## methylated amorphous SiO2 as a model for SiOCH, with 2.8 Si–CH3 nm⁻² and 1.4 OH nm⁻², RuO4 adsorbed on a full inhibitor layer of pivalic acid (bound by tBuCOOH + OH* → C5H9O2* + H2O; 0.7 per nm²), 1.45 nm² cell
transition-state theory on ωB97M-V//r2SCAN+rVV10 results
remark: not checked against measurements; one patch of a glass that a learned potential made; the slab may have a lower form; with estimated vibrations
Arrhenius activation energy E_a,des for desorption of the intact molecule, T = 250 °C: 0.49 eV
log10 k_des (k_des in s⁻¹) for desorption of the intact molecule at 150 °C: 9.6
log10 k_des (k_des in s⁻¹) for desorption of the intact molecule at 250 °C: 10.7
log10 k_des (k_des in s⁻¹) for desorption of the intact molecule at 350 °C: 11.4

## amorphous Si3N4 with 4.3 NH2 and 4.3 NH per nm², bis(cyclopentadienyl)dimethylhafnium adsorbed on a full inhibitor layer of acetylacetone (enol) (bound by Hacac + NH2* → C5H7O2* + NH3; 3.4 per nm²), 1.16 nm² cell
transition-state theory on ωB97M-V//r2SCAN+rVV10 results
remark: not checked against measurements; one patch of a glass that a learned potential made; the slab has a lower form; with estimated vibrations
Arrhenius activation energy E_a,des for desorption of the intact molecule, T = 250 °C: 0.74 eV
log10 k_des (k_des in s⁻¹) for desorption of the intact molecule at 150 °C: 8.9
log10 k_des (k_des in s⁻¹) for desorption of the intact molecule at 250 °C: 10.7
log10 k_des (k_des in s⁻¹) for desorption of the intact molecule at 350 °C: 11.8

## clean (110) facet of W, TiCl4 adsorbed, 1.13 nm² cell
transition-state theory on r2SCAN+rVV10 results
Arrhenius activation energy E_a,des for desorption of the intact molecule, T = 250 °C: 3.68 eV
log10(ν_des / s⁻¹) for desorption of the intact molecule at 250 °C: 17.4
log10 k_des (k_des in s⁻¹) for desorption of the intact molecule at 150 °C: -26.5
log10 k_des (k_des in s⁻¹) for desorption of the intact molecule at 250 °C: -18.1
log10 k_des (k_des in s⁻¹) for desorption of the intact molecule at 350 °C: -12.4
log10 k_des (k_des in s⁻¹) for desorption of the intact molecule at 450 °C: -8.4